Calculated properties

formula; system; method; remark; r_min(N–Al) measured from the solute [Å]; r_min(N–Ni) measured from the solute [Å]; QTAIM charge of the N solute [e]; Voronoi volume of the N solute [Å^3]
interstitial N at the coincidence interface of NiAl(110) with N-terminated wurtzite AlN(000-1); preferred site, area per solute 0.93 nm², surface cell ratio 8:11, relative rotation 12.4°, residual AlN strain 3.7% / -2.7%; r2SCAN; an idealized interface, with no sites tried inside the AlN; 1.91; 2.26; -2.50; 9.3